Relaxed structures from a DFT study of these cases:
- the reaction Sn(tfac)3* + F* + Htfac(g) → Sn(tfac)4* + HF(g) (tfac = trifluoroacetylacetonate) at a top Sn atom (originally bonded to 5 O and 1 F) on fluorinated rutile SnO2(110), with 9.3 F per nm²
- the reaction Sn(tfac)4* → Sn vacancy + Sn(tfac)4(g) (tfac = trifluoroacetylacetonate) at a top Sn atom (originally bonded to 5 O and 1 F) on fluorinated rutile SnO2(110), with 9.3 F per nm²
- the reaction Sn* + 4 F* → Sn vacancy + SnF4(g) at a top Sn atom (originally bonded to 5 O and 1 F) on fluorinated rutile SnO2(110), with 9.3 F per nm²
- the reaction Sn* + 4 F* + 4 Htfac(g) → Sn vacancy + Sn(tfac)4(g) + 4 HF(g) (tfac = trifluoroacetylacetonate) at a top Sn atom (originally bonded to 5 O and 1 F) on fluorinated rutile SnO2(110), with 9.3 F per nm²
- a top Sn atom (originally bonded to 5 O and 1 F) carrying 3 tfac (the surface has 3 F fewer; tfac = trifluoroacetylacetonate) on fluorinated rutile SnO2(110), with 9.3 F per nm²
- a top Sn atom (originally bonded to 5 O and 1 F) carrying 4 tfac (the surface has 4 F fewer; tfac = trifluoroacetylacetonate) on fluorinated rutile SnO2(110), with 9.3 F per nm²

They can include metastable forms and reference structures, such as a clean host or a free molecule. Learned potentials proposed many of the starting structures, and made any amorphous part.

A slab (C20F32H16O92Sn48), relaxed in r2SCAN+rVV10 with the first 78 atoms held:
208
Lattice="11.7086 0 0 4.0184 10.9974 0 0 0 35" pbc="T T F"
F 2.622 1.834 6.001
F 5.241 3.667 6.001
F 7.865 5.499 6.001
F 10.487 7.33 6.001
F 13.108 9.16 6
F 4.019 10.996 6
F 7.162 0.92 6.77
F 9.783 2.751 6.77
F 12.404 4.586 6.769
F 3.317 6.419 6.77
F 5.939 8.251 6.77
F 8.559 10.085 6.769
Sn 11.705 0.003 7.896
Sn 2.618 1.837 7.897
Sn 5.239 3.67 7.898
Sn 7.86 5.502 7.898
Sn 10.481 7.336 7.897
Sn 13.102 9.168 7.897
O 9.626 0.187 8.003
O 4.697 1.655 8.011
O 12.247 2.02 8.004
O 7.318 3.487 8.01
O 3.159 3.853 8.006
O 9.939 5.321 8.011
O 5.781 5.686 8.006
O 12.56 7.154 8.012
O 8.402 7.519 8.005
O 3.473 8.987 8.01
O 11.023 9.352 8.005
O 6.094 10.82 8.011
Sn 5.851 0.004 8.1
Sn 8.472 1.837 8.101
Sn 11.093 3.67 8.098
Sn 13.714 5.503 8.1
Sn 4.627 7.336 8.1
Sn 7.248 9.169 8.099
O 7.161 0.921 9.353
O 9.782 2.755 9.352
O 12.402 4.587 9.352
O 3.316 6.42 9.352
O 5.937 8.254 9.352
O 8.558 10.087 9.352
O 11.704 0.006 9.982
O 2.617 1.838 9.983
O 5.239 3.671 9.983
O 7.86 5.503 9.983
O 10.481 7.336 9.983
O 13.102 9.17 9.983
Sn 1.308 0.92 11.277
Sn 3.929 2.753 11.277
Sn 6.55 4.586 11.278
Sn 9.171 6.419 11.278
Sn 11.792 8.252 11.277
Sn 14.413 10.085 11.277
O 9.217 0.772 11.363
Sn 7.162 0.921 11.416
O 5.106 1.071 11.364
O 11.839 2.604 11.364
Sn 9.783 2.753 11.415
O 7.727 2.903 11.363
O 2.751 4.437 11.364
Sn 12.404 4.586 11.414
O 10.348 4.736 11.364
O 5.373 6.27 11.362
Sn 3.317 6.42 11.415
O 12.969 6.569 11.362
O 7.994 8.103 11.363
Sn 5.938 8.252 11.415
O 3.882 8.402 11.363
O 10.614 9.936 11.362
Sn 8.559 10.085 11.415
O 6.503 10.235 11.362
O 11.706 0.004 12.594
O 2.618 1.837 12.595
O 5.239 3.671 12.595
O 7.86 5.504 12.595
O 10.482 7.336 12.595
O 13.102 9.169 12.594
O 7.183 0.929 13.401
O 3.306 6.44 13.435
O 5.953 8.263 13.448
O 8.579 10.095 13.449
O 9.754 2.75 13.476
O 12.361 4.58 13.457
Sn 0.007 0.009 14.641
Sn 2.616 1.847 14.64
Sn 7.849 5.512 14.642
Sn 10.489 7.332 14.642
Sn 13.094 9.185 14.64
O 9.68 0.145 14.719
O 4.66 1.695 14.66
O 12.258 1.988 14.69
O 7.279 3.55 14.736
Sn 5.228 3.658 14.671
O 3.171 3.842 14.65
O 9.908 5.353 14.728
Sn 13.69 5.489 14.711
O 5.786 5.659 14.699
O 12.551 7.186 14.701
Sn 4.644 7.347 14.716
O 8.429 7.491 14.694
O 3.457 9.016 14.737
Sn 7.267 9.184 14.746
O 11.054 9.296 14.678
O 6.072 10.846 14.685
Sn 5.902 0.042 14.756
Sn 8.429 1.818 14.814
Sn 11.064 3.652 14.794
O 7.169 0.887 16.015
O 3.313 6.425 15.979
O 8.595 10.075 16.015
O 9.76 2.739 16.097
O 12.407 4.602 16.091
O 5.952 8.241 16.075
O 2.59 1.885 16.669
O 7.806 5.598 16.722
O 10.515 7.324 16.723
O 13.103 9.17 16.743
O 4.078 10.988 16.747
O 5.138 3.68 16.765
Sn 3.333 6.393 17.948
Sn 14.482 10.021 17.918
Sn 1.351 0.984 18.026
Sn 6.546 4.53 17.952
Sn 9.168 6.454 17.966
Sn 11.764 8.29 18.033
Sn 8.686 10.186 18.015
O 11.725 2.595 18.094
Sn 3.888 2.658 18.113
O 10.315 4.797 18.117
O 3.881 8.348 18.145
Sn 6.006 8.262 18.147
O 6.544 10.247 18.118
F 9.424 0.739 18.163
Sn 9.669 2.834 18.16
O 2.779 4.484 18.169
Sn 12.39 4.572 18.173
O 5.368 6.234 18.167
O 13.007 6.651 18.176
O 8.066 8.147 18.193
O 5.001 1.063 18.335
O 7.748 3.049 18.259
O 10.551 9.737 18.439
O 2.446 1.971 19.334
F 7.822 5.64 19.308
F 13.209 9.227 19.323
F 4.014 10.902 19.314
F 5.214 3.746 19.353
F 10.535 7.166 19.35
F 12.414 4.684 20.097
F 5.851 8.259 20.084
O 9.809 2.634 20.229
H 3.162 0.2 20.535
H 12.422 2.303 20.723
H 3.074 4.925 20.85
H 8.235 9.804 20.921
C 10.354 1.812 21.032
H 3.82 6.571 21.031
F 10.986 9.667 21.331
C 7.492 10.506 21.323
C 9.675 0.662 21.513
O 7.447 1.482 21.532
C 11.721 2.099 21.535
C 3.656 5.593 21.491
H 6.072 6.737 21.528
F 9.668 5.531 21.553
F 8.386 7.28 21.556
C 8.32 0.566 21.713
H 6.65 9.916 21.674
C 6.133 5.702 21.834
C 4.951 4.951 21.864
H 14.306 10.854 21.891
O 4.951 1.179 22.009
H 11.66 3.035 22.1
C 7.38 5.163 22.077
C 8.604 6.087 22.122
H 12.094 1.309 22.183
O 4.864 3.719 22.199
O 7.685 3.959 22.339
C 11.782 10.234 22.251
C 4.14 0.291 22.397
H 3.052 5.742 22.391
F 12.725 9.346 22.579
Sn 6.321 2.474 23.004
F 11.02 10.441 23.348
F 8.904 6.311 23.426
C 3.867 0.008 23.754
H 7.165 10.239 23.993
O 8.021 1.9 24.109
O 6.142 4.017 24.523
F 10.776 2.006 24.625
O 5.416 1.562 24.685
C 4.526 0.65 24.769
C 8.523 2.473 25.128
C 6.917 4.304 25.479
C 9.828 1.791 25.556
F 9.656 0.469 25.662
H 6.825 6.402 25.661
C 8.081 3.577 25.818
C 4.245 0.269 26.224
C 6.562 5.526 26.262
F 7.255 10.39 26.342
H 5.485 5.555 26.426
F 10.296 2.244 26.725
H 8.663 3.914 26.661
F 9.355 10.712 26.773
F 3.931 1.354 26.943
H 7.093 5.584 27.209

A slab (C20F32H16O92Sn48), relaxed in r2SCAN+rVV10 with the first 78 atoms held:
208
Lattice="11.7086 0 0 4.0184 10.9974 0 0 0 35" pbc="T T F"
F 2.622 1.834 6.001
F 5.241 3.667 6.001
F 7.865 5.499 6.001
F 10.487 7.33 6.001
F 13.108 9.16 6
F 4.019 10.996 6
F 7.162 0.92 6.77
F 9.783 2.751 6.77
F 12.404 4.586 6.769
F 3.317 6.419 6.77
F 5.939 8.251 6.77
F 8.559 10.085 6.769
Sn 11.705 0.003 7.896
Sn 2.618 1.837 7.897
Sn 5.239 3.67 7.898
Sn 7.86 5.502 7.898
Sn 10.481 7.336 7.897
Sn 13.102 9.168 7.897
O 9.626 0.187 8.003
O 4.697 1.655 8.011
O 12.247 2.02 8.004
O 7.318 3.487 8.01
O 3.159 3.853 8.006
O 9.939 5.321 8.011
O 5.781 5.686 8.006
O 12.56 7.154 8.012
O 8.402 7.519 8.005
O 3.473 8.987 8.01
O 11.023 9.352 8.005
O 6.094 10.82 8.011
Sn 5.851 0.004 8.1
Sn 8.472 1.837 8.101
Sn 11.093 3.67 8.098
Sn 13.714 5.503 8.1
Sn 4.627 7.336 8.1
Sn 7.248 9.169 8.099
O 7.161 0.921 9.353
O 9.782 2.755 9.352
O 12.402 4.587 9.352
O 3.316 6.42 9.352
O 5.937 8.254 9.352
O 8.558 10.087 9.352
O 11.704 0.006 9.982
O 2.617 1.838 9.983
O 5.239 3.671 9.983
O 7.86 5.503 9.983
O 10.481 7.336 9.983
O 13.102 9.17 9.983
Sn 1.308 0.92 11.277
Sn 3.929 2.753 11.277
Sn 6.55 4.586 11.278
Sn 9.171 6.419 11.278
Sn 11.792 8.252 11.277
Sn 14.413 10.085 11.277
O 9.217 0.772 11.363
Sn 7.162 0.921 11.416
O 5.106 1.071 11.364
O 11.839 2.604 11.364
Sn 9.783 2.753 11.415
O 7.727 2.903 11.363
O 2.751 4.437 11.364
Sn 12.404 4.586 11.414
O 10.348 4.736 11.364
O 5.373 6.27 11.362
Sn 3.317 6.42 11.415
O 12.969 6.569 11.362
O 7.994 8.103 11.363
Sn 5.938 8.252 11.415
O 3.882 8.402 11.363
O 10.614 9.936 11.362
Sn 8.559 10.085 11.415
O 6.503 10.235 11.362
O 11.706 0.004 12.594
O 2.618 1.837 12.595
O 5.239 3.671 12.595
O 7.86 5.504 12.595
O 10.482 7.336 12.595
O 13.102 9.169 12.594
O 7.183 0.928 13.4
O 3.308 6.44 13.44
O 5.949 8.258 13.45
O 8.579 10.094 13.447
O 9.754 2.751 13.475
O 12.366 4.582 13.458
Sn 0.007 0.008 14.64
Sn 2.616 1.848 14.64
Sn 7.848 5.51 14.636
Sn 10.491 7.333 14.637
Sn 13.095 9.185 14.642
O 9.68 0.145 14.717
O 4.66 1.695 14.657
O 12.257 1.988 14.692
O 7.277 3.547 14.732
Sn 5.227 3.657 14.672
O 3.172 3.842 14.655
O 9.908 5.354 14.726
Sn 13.695 5.493 14.722
O 5.785 5.656 14.701
O 12.553 7.187 14.701
Sn 4.641 7.343 14.729
O 8.431 7.49 14.698
O 3.457 9.016 14.74
Sn 7.266 9.182 14.741
O 11.055 9.297 14.676
O 6.073 10.847 14.684
Sn 5.903 0.043 14.753
Sn 8.429 1.816 14.809
Sn 11.065 3.653 14.79
O 7.168 0.889 16.014
O 3.312 6.426 16.006
O 8.595 10.079 16.009
O 9.756 2.737 16.092
O 12.405 4.603 16.087
O 5.954 8.247 16.072
O 2.593 1.884 16.67
O 7.804 5.583 16.709
O 10.524 7.328 16.716
O 13.105 9.173 16.747
O 4.078 10.984 16.748
O 5.138 3.671 16.771
Sn 6.545 4.527 17.948
Sn 9.166 6.453 17.934
Sn 14.489 10.013 17.924
Sn 1.351 0.982 18.021
Sn 3.34 6.388 17.992
Sn 11.767 8.287 18.036
Sn 8.689 10.191 18.006
O 11.725 2.594 18.08
Sn 3.88 2.662 18.122
O 10.302 4.795 18.081
O 5.384 6.237 18.14
Sn 6.015 8.26 18.141
O 6.55 10.249 18.113
F 9.433 0.738 18.178
Sn 9.669 2.832 18.15
O 2.765 4.479 18.181
Sn 12.382 4.576 18.164
O 13.006 6.652 18.18
O 8.076 8.149 18.167
O 3.895 8.348 18.168
O 4.998 1.067 18.348
O 7.751 3.052 18.294
O 10.549 9.731 18.447
O 2.44 1.962 19.34
F 7.819 5.652 19.288
F 10.514 7.155 19.349
F 13.209 9.229 19.328
F 4.024 10.902 19.316
F 5.202 3.764 19.363
F 12.275 4.702 20.08
F 5.963 8.273 20.087
O 9.888 2.672 20.232
F 3.672 6.346 20.511
H 3.179 0.269 20.574
H 12.502 2.3 20.774
H 8.27 9.88 20.901
C 10.424 1.84 21.025
F 10.99 9.723 21.309
C 7.541 10.57 21.346
H 8.387 7.101 21.41
C 9.754 0.66 21.457
O 7.542 1.509 21.496
H 9.485 5.686 21.459
H 6.042 6.773 21.513
C 11.772 2.137 21.573
F 2.71 4.731 21.616
C 8.404 0.573 21.662
C 3.675 5.614 21.695
H 6.713 9.976 21.723
C 6.165 5.745 21.827
H 14.385 10.837 21.8
C 5.046 4.96 21.938
C 8.64 6.182 21.937
O 5.054 1.212 21.999
C 7.475 5.253 22.015
H 11.709 3.097 22.095
C 11.851 10.247 22.193
H 12.113 1.365 22.259
O 4.94 3.728 22.257
O 7.749 4.039 22.272
C 4.231 0.344 22.402
F 12.778 9.323 22.458
F 3.389 6.5 22.653
Sn 6.463 2.506 22.968
H 8.946 6.438 22.958
F 11.151 10.456 23.335
C 3.986 0.064 23.768
O 8.19 1.97 24.042
H 7.269 10.315 24.026
O 6.297 4.036 24.527
O 5.602 1.573 24.66
C 4.692 0.682 24.764
F 10.816 1.796 24.819
C 8.559 2.363 25.196
C 6.925 4.149 25.615
F 9.538 0.273 25.679
C 9.794 1.587 25.667
C 8.026 3.346 25.994
C 4.45 0.304 26.227
H 5.516 5.628 26.226
F 7.485 10.403 26.375
C 6.483 5.241 26.538
H 7.216 6.052 26.511
F 9.584 10.778 26.759
F 4.127 1.389 26.945
F 10.201 1.941 26.892
H 8.487 3.531 26.953
H 6.437 4.885 27.567

A slab (C20F32H16O92Sn48), relaxed in r2SCAN+rVV10 with the first 78 atoms held:
208
Lattice="11.7086 0 0 4.0184 10.9974 0 0 0 35" pbc="T T F"
F 2.622 1.834 6.001
F 5.241 3.667 6.001
F 7.865 5.499 6.001
F 10.487 7.33 6.001
F 13.108 9.16 6
F 4.019 10.996 6
F 7.162 0.92 6.77
F 9.783 2.751 6.77
F 12.404 4.586 6.769
F 3.317 6.419 6.77
F 5.939 8.251 6.77
F 8.559 10.085 6.769
Sn 11.705 0.003 7.896
Sn 2.618 1.837 7.897
Sn 5.239 3.67 7.898
Sn 7.86 5.502 7.898
Sn 10.481 7.336 7.897
Sn 13.102 9.168 7.897
O 9.626 0.187 8.003
O 4.697 1.655 8.011
O 12.247 2.02 8.004
O 7.318 3.487 8.01
O 3.159 3.853 8.006
O 9.939 5.321 8.011
O 5.781 5.686 8.006
O 12.56 7.154 8.012
O 8.402 7.519 8.005
O 3.473 8.987 8.01
O 11.023 9.352 8.005
O 6.094 10.82 8.011
Sn 5.851 0.004 8.1
Sn 8.472 1.837 8.101
Sn 11.093 3.67 8.098
Sn 13.714 5.503 8.1
Sn 4.627 7.336 8.1
Sn 7.248 9.169 8.099
O 7.161 0.921 9.353
O 9.782 2.755 9.352
O 12.402 4.587 9.352
O 3.316 6.42 9.352
O 5.937 8.254 9.352
O 8.558 10.087 9.352
O 11.704 0.006 9.982
O 2.617 1.838 9.983
O 5.239 3.671 9.983
O 7.86 5.503 9.983
O 10.481 7.336 9.983
O 13.102 9.17 9.983
Sn 1.308 0.92 11.277
Sn 3.929 2.753 11.277
Sn 6.55 4.586 11.278
Sn 9.171 6.419 11.278
Sn 11.792 8.252 11.277
Sn 14.413 10.085 11.277
O 9.217 0.772 11.363
Sn 7.162 0.921 11.416
O 5.106 1.071 11.364
O 11.839 2.604 11.364
Sn 9.783 2.753 11.415
O 7.727 2.903 11.363
O 2.751 4.437 11.364
Sn 12.404 4.586 11.414
O 10.348 4.736 11.364
O 5.373 6.27 11.362
Sn 3.317 6.42 11.415
O 12.969 6.569 11.362
O 7.994 8.103 11.363
Sn 5.938 8.252 11.415
O 3.882 8.402 11.363
O 10.614 9.936 11.362
Sn 8.559 10.085 11.415
O 6.503 10.235 11.362
O 11.706 0.004 12.594
O 2.618 1.837 12.595
O 5.239 3.671 12.595
O 7.86 5.504 12.595
O 10.482 7.336 12.595
O 13.102 9.169 12.594
O 7.16 0.908 13.397
O 9.744 2.742 13.446
O 12.401 4.607 13.441
O 3.321 6.448 13.456
O 5.936 8.249 13.455
O 8.583 10.092 13.453
Sn 0.01 0.011 14.644
Sn 2.614 1.846 14.649
O 12.252 1.996 14.647
Sn 7.849 5.506 14.644
Sn 10.486 7.333 14.64
Sn 13.095 9.183 14.644
O 9.678 0.152 14.702
O 4.658 1.694 14.673
O 7.285 3.54 14.709
Sn 5.231 3.657 14.686
Sn 11.079 3.663 14.686
O 3.177 3.841 14.674
O 9.913 5.347 14.693
Sn 2.014 5.51 14.744
O 5.793 5.652 14.734
O 12.547 7.185 14.715
O 8.429 7.479 14.705
Sn 7.265 9.179 14.735
O 11.051 9.297 14.687
O 6.07 10.849 14.688
Sn 5.892 0.038 14.785
Sn 8.415 1.801 14.752
Sn 4.637 7.344 14.785
O 3.454 9.026 14.758
O 7.185 0.911 16.013
O 9.765 2.76 16.008
O 12.374 4.567 16.031
O 8.586 10.078 16.027
O 3.298 6.421 16.066
O 5.986 8.249 16.062
O 2.544 1.891 16.682
O 7.888 5.476 16.741
O 10.492 7.307 16.721
O 13.075 9.203 16.743
O 11.729 0.093 16.756
O 5.188 3.634 16.789
Sn 14.482 10.038 17.913
Sn 9.664 2.872 17.975
Sn 6.543 4.541 18.004
Sn 9.15 6.472 17.985
Sn 11.75 8.282 18.021
O 3.914 8.414 17.954
Sn 8.666 10.186 18.041
Sn 1.354 0.961 18.089
Sn 3.866 2.667 18.121
O 2.721 4.468 18.123
Sn 12.405 4.568 18.05
O 5.404 6.236 18.075
Sn 3.328 6.43 18.124
O 12.894 6.585 18.137
O 8.051 8.15 18.142
Sn 5.986 8.259 18.136
O 6.542 10.252 18.133
F 9.445 0.813 18.231
O 11.672 2.629 18.215
O 10.349 4.81 18.22
O 4.987 1.07 18.332
O 10.544 9.734 18.444
O 7.818 3.088 18.473
O 2.41 2.029 19.341
F 7.82 5.679 19.338
F 13.205 9.212 19.29
F 15.695 10.92 19.326
F 5.195 3.763 19.362
F 10.492 7.179 19.379
F 3.209 6.704 20.018
F 5.835 8.237 20.052
H 7.682 1.256 20.239
F 12.499 4.427 20.414
H 9.399 9.345 20.64
H 7.591 9.352 20.689
C 8.215 0.966 21.149
H 9.24 1.34 21.134
F 11.999 2.444 21.24
C 8.503 9.089 21.223
H 12.254 10.871 21.167
H 4.977 6.451 21.439
H 8.521 8.012 21.393
C 12.628 3.556 21.557
H 2.748 5.449 21.596
H 6.413 5.414 21.736
C 2.401 3.375 21.949
C 3.182 4.51 21.891
C 4.565 4.45 22.137
C 5.407 5.676 22.067
C 7.446 1.468 22.335
O 2.701 2.219 22.345
O 4.001 0.026 22.427
O 6.255 1.046 22.415
O 5.171 3.37 22.419
F 11.932 4.186 22.494
C 8.581 9.891 22.48
H 9.094 2.581 23.132
H 5.494 6.061 23.09
C 8.057 2.316 23.267
H 9.651 8.349 23.506
Sn 4.521 1.721 23.606
C 9.284 9.361 23.576
H 0.134 0.166 24.251
C 7.388 2.801 24.382
O 2.791 0.824 24.622
O 6.19 2.638 24.726
F 2.984 5.903 24.696
C 9.564 10.078 24.723
O 3.787 3.361 24.762
O 5.271 0.287 24.993
C 1.708 1.341 25.012
C 2.592 3.601 25.131
F 7.789 4.996 25.146
C 0.561 0.407 25.23
C 1.538 2.725 25.24
F 9.496 3.659 25.157
C 8.161 3.717 25.345
H 12.289 3.093 25.574
C 2.394 5.062 25.56
F 12.808 5.4 25.634
F 10.583 8.104 25.624
H 4.939 10.471 25.662
C 10.367 9.407 25.846
H 11.491 0.843 25.851
F 11.565 10.007 25.957
F 7.915 3.408 26.615
F 2.945 5.264 26.764
F 9.735 9.529 27.016

A slab (C20F32H16O92Sn48), relaxed in r2SCAN+rVV10 with the first 78 atoms held:
208
Lattice="11.7086 0 0 4.0184 10.9974 0 0 0 35" pbc="T T F"
F 2.622 1.834 6.001
F 5.241 3.667 6.001
F 7.865 5.499 6.001
F 10.487 7.33 6.001
F 13.108 9.16 6
F 4.019 10.996 6
F 7.162 0.92 6.77
F 9.783 2.751 6.77
F 12.404 4.586 6.769
F 3.317 6.419 6.77
F 5.939 8.251 6.77
F 8.559 10.085 6.769
Sn 11.705 0.003 7.896
Sn 2.618 1.837 7.897
Sn 5.239 3.67 7.898
Sn 7.86 5.502 7.898
Sn 10.481 7.336 7.897
Sn 13.102 9.168 7.897
O 9.626 0.187 8.003
O 4.697 1.655 8.011
O 12.247 2.02 8.004
O 7.318 3.487 8.01
O 3.159 3.853 8.006
O 9.939 5.321 8.011
O 5.781 5.686 8.006
O 12.56 7.154 8.012
O 8.402 7.519 8.005
O 3.473 8.987 8.01
O 11.023 9.352 8.005
O 6.094 10.82 8.011
Sn 5.851 0.004 8.1
Sn 8.472 1.837 8.101
Sn 11.093 3.67 8.098
Sn 13.714 5.503 8.1
Sn 4.627 7.336 8.1
Sn 7.248 9.169 8.099
O 7.161 0.921 9.353
O 9.782 2.755 9.352
O 12.402 4.587 9.352
O 3.316 6.42 9.352
O 5.937 8.254 9.352
O 8.558 10.087 9.352
O 11.704 0.006 9.982
O 2.617 1.838 9.983
O 5.239 3.671 9.983
O 7.86 5.503 9.983
O 10.481 7.336 9.983
O 13.102 9.17 9.983
Sn 1.308 0.92 11.277
Sn 3.929 2.753 11.277
Sn 6.55 4.586 11.278
Sn 9.171 6.419 11.278
Sn 11.792 8.252 11.277
Sn 14.413 10.085 11.277
O 9.217 0.772 11.363
Sn 7.162 0.921 11.416
O 5.106 1.071 11.364
O 11.839 2.604 11.364
Sn 9.783 2.753 11.415
O 7.727 2.903 11.363
O 2.751 4.437 11.364
Sn 12.404 4.586 11.414
O 10.348 4.736 11.364
O 5.373 6.27 11.362
Sn 3.317 6.42 11.415
O 12.969 6.569 11.362
O 7.994 8.103 11.363
Sn 5.938 8.252 11.415
O 3.882 8.402 11.363
O 10.614 9.936 11.362
Sn 8.559 10.085 11.415
O 6.503 10.235 11.362
O 11.706 0.004 12.594
O 2.618 1.837 12.595
O 5.239 3.671 12.595
O 7.86 5.504 12.595
O 10.482 7.336 12.595
O 13.102 9.169 12.594
O 7.141 0.893 13.404
O 9.736 2.735 13.438
O 12.407 4.61 13.433
O 3.332 6.456 13.456
O 5.947 8.257 13.464
O 8.586 10.092 13.467
Sn 0.011 0.011 14.642
Sn 2.61 1.848 14.644
O 12.245 1.998 14.63
Sn 7.849 5.506 14.645
Sn 10.483 7.328 14.634
Sn 13.099 9.184 14.636
O 9.68 0.152 14.694
O 4.653 1.7 14.696
Sn 8.409 1.796 14.735
O 7.286 3.54 14.702
Sn 5.234 3.661 14.68
Sn 11.073 3.66 14.657
O 3.175 3.847 14.667
O 9.911 5.337 14.663
Sn 2.026 5.52 14.728
O 5.797 5.657 14.724
O 12.552 7.185 14.706
O 8.43 7.474 14.723
O 11.054 9.29 14.72
O 6.065 10.855 14.695
Sn 5.88 0.031 14.849
Sn 4.648 7.35 14.792
O 3.46 9.026 14.753
Sn 7.272 9.187 14.769
O 7.21 0.923 16.023
O 9.773 2.758 16.002
O 12.364 4.577 15.993
O 3.299 6.425 16.081
O 5.97 8.252 16.085
O 8.563 10.078 16.074
O 2.48 1.936 16.671
O 7.901 5.452 16.746
O 10.524 7.207 16.705
O 13.133 9.168 16.726
O 11.719 0.097 16.761
O 5.175 3.697 16.774
Sn 11.761 8.26 17.948
Sn 14.494 10.028 17.915
Sn 9.656 2.865 17.963
Sn 6.55 4.534 18.012
Sn 12.385 4.583 17.974
Sn 9.141 6.48 17.992
Sn 1.361 0.949 18.092
O 5.034 1.132 18.109
Sn 3.858 2.672 18.061
O 2.689 4.45 18.125
O 5.419 6.237 18.093
Sn 3.353 6.405 18.146
O 8.061 8.148 18.134
O 3.914 8.394 18.072
O 6.523 10.251 18.117
O 11.677 2.641 18.247
O 12.913 6.58 18.164
Sn 6.011 8.261 18.171
O 10.595 9.747 18.202
Sn 8.668 10.217 18.158
F 9.453 0.808 18.274
O 10.347 4.809 18.253
O 7.818 3.071 18.495
O 2.467 1.975 19.342
F 5.169 3.762 19.35
F 7.827 5.659 19.343
F 13.199 9.198 19.281
F 15.694 10.923 19.335
F 10.499 7.227 19.367
H 6.685 0.653 19.911
F 3.232 6.442 20.08
F 5.916 8.217 20.093
O 8.575 10.165 20.288
H 11.784 3.706 20.537
H 11.554 10.234 20.529
H 12.931 5.135 20.637
C 10.805 10.991 20.772
C 9.523 10.31 21.109
C 12.469 4.289 21.157
H 4.141 8.624 21.231
H 14.48 9.723 21.353
H 3.358 4.824 21.528
H 7.139 0.537 21.648
F 6.453 2.833 21.67
C 1.798 3.36 21.714
C 3.123 3.814 21.831
C 3.408 9.048 21.926
H 11.864 4.701 21.972
F 5.647 4.815 21.997
O 1.376 2.222 22.075
C 4.137 2.972 22.216
C 5.555 3.538 22.368
H 14.524 8.242 22.352
C 9.416 9.747 22.417
O 4.055 1.732 22.518
O 4.686 10.906 22.563
H 10.348 9.481 22.902
O 7.097 10.044 22.851
C 4.142 9.824 22.957
C 8.267 9.57 23.125
Sn 2.33 0.887 23.438
F 5.907 3.46 23.669
F 8.149 7.37 23.934
C 8.333 8.643 24.346
C 4.171 9.372 24.292
O 2.053 2.693 24.52
H 3.674 8.449 24.541
O 3.942 0.616 24.857
F 9.521 8.69 24.969
O 1.345 0.228 25.188
H 2.099 5.186 25.204
F 7.383 8.904 25.247
C 4.727 10.124 25.298
C 2.647 3.171 25.543
F 6.508 0.559 25.679
C 4.303 1.383 25.792
C 2.101 4.473 26.031
C 3.743 2.585 26.188
H 12.769 4.331 26.331
C 5.524 0.838 26.546
C 4.556 9.7 26.76
H 2.669 4.878 26.864
F 4.022 8.475 26.878
H 4.185 3.105 27.022
F 9.22 10.704 27.185
F 5.727 9.705 27.4
F 15.45 10.564 27.388
F 6.004 1.702 27.45
